Simulation summary

With r2SCAN+rVV10, we obtain for a slab model of the monoclinic Hf0.5Zr0.5O2 (011) surface (P21/c, free-standing, 8 cation layers) (alternating Hf and Zr planes, 1 O per surface per 38 Å² cell replaced by 2 Cl each) (remark: not checked against measurements) a mean cation Bader charge QB in cation layer 7 from the higher-vacuum-level side of 2.65 e and a mean cation Bader charge QB in cation layer 8 from the higher-vacuum-level side of 2.60 e.
With LAK on r2SCAN geometries, we obtain for an O atom (bonded to 2 In, 1 Ga and 1 Zn; 2.82 Å from the defect) at an O vacancy holding one H (charge -1; as H on metal; the missing O was bonded to 2 In and 2 Zn; nearest metals Zn at 1.7 Å, Zn at 1.9 Å, In at 2.4 Å, Zn at 2.5 Å and Ga at 3.2 Å) in amorphous mixed oxide of indium, gallium and zinc in the atomic proportions 3:1:1 (remark: such values missed their lab check; a learned potential made the glass; it may ionize in a larger cell; metals trap two of the electrons, and in HSE06 such forms are almost never as stable as charge +1; includes a lasting rearrangement of the glass) a ¹⁷O quadrupolar coupling constant C_Q of -2.53 MHz.
With r2SCAN on HSE06 geometries, we obtain for the Zn-F pair (Zn_Sn–F_O) in rutile SnO2 (space group P42/mnm, No. 136) (charge 0, spin 1/2, about Cs symmetry, nucleus: Sn with 6 O at 1.99 to 2.16 Å, 2.16 Å from the atom with the most spin) (remark: the isotropic part lacks core polarization) an isotropic component of the tin-119 hyperfine tensor of 131 MHz and an anisotropic ¹¹⁹Sn hyperfine coupling constant b (A∥ = a + 2b) of 6.19 MHz.
With PBE0-D3(BJ)/SMD//B3LYP-D4, we obtain for HF2⁻-mediated Si–Ge bond scission in the SiGe model cluster SiH2(GeH3)-GeH3 in water (1 further explicit water, etchant at 1 mol/L, associative path) (remark: this method missed its lab check; with so few waters the separated reactants lie too high, so the etchant seems too reactive) a G(reactant complex) − G(separated reactants) at 25 °C of 32.2 kJ mol⁻¹, a Gibbs energy of activation Δ‡G for TS1 measured from the isolated reactants (formation of the Si-F bond, 25 °C) of 71.8 kJ mol⁻¹, a Gibbs energy of the addition intermediate at 25 °C measured from the isolated reactants of 58.3 kJ mol⁻¹, a Gibbs free energy of TS2 (Si–Ge bond cleavage with 2 H transfers) relative to the separated reactants at 25 °C of 101.7 kJ mol⁻¹ and a ΔG(separated reactants → product complex) at 25 °C of -28.3 kJ mol⁻¹.
Calculations on La- and V-codoped o-HfO2 (Pca2₁), La at 6.25% and V at 6.25% of the cation sublattice (stress-free, one Hf28La2V2O64 SQS, monodomain, 1 = long axis, 3 = polarization direction with fluorite as the nonpolar reference) with r2SCAN+rVV10 (remark: not checked against measurements) yield an e31 of -1.93 C m⁻², an e32 of -1.51 C m⁻², an e15 of 0.42 C m⁻² and an e24 of 0.87 C m⁻².
Calculations on the I interstitial in IrO2 (space group P42/mnm, No. 136) (lowest-energy I interstitial, CN = 3 O + 1 Ir, off-lattice displacement of host Ir, I referenced to gas-phase I2) with DFT-r2SCAN (remark: not checked against measurements; the small cell strains the interstitial, raising its energy) yield an E_sol (no ZPE) of 8.62 eV and a ZPE-corrected solution energy of 8.65 eV.
With DFT-PBEsol, we obtain for the band of the antisymmetric N-H stretch of weakly hydrogen-bonded NH2 bonded to Al (2 modes per cell) at the reacting site after the step N-H* + N-Hf(NH2)3* → (N)2Hf(NH2)2* + NH3 (earlier: HfCl4 binds at N-H and loses Cl as HCl, then NH3 replaces the grafted group's Cl with NH2, releasing HCl (three times)) on (NH2 + H)/AlN(10-10) at full coverage (one NH2 atop each surface Al, one H atop each surface N) (0.9 nm² per periodic cell) (remark: not checked against measurements; the product may have lower forms) an IIR per cell (E ⊥ surface) of 1.6 km/mol.
Calculations on the C interstitial in α-Al2O3 (q = -2, without phonon-carrier scattering, orientational average) with HSE06 (partly with r2SCAN force constants) + T-matrix and Boltzmann transport (remark: the same calculation in r2SCAN missed its lab check on dopants that give free carriers; the defect's scattering is probably a little low) yield a critical defect concentration for a 10% drop in κL at room temperature of 2.2e+19 per cm³ and a critical defect concentration for a 50% drop in κL at room temperature of 3.2e+20 per cm³.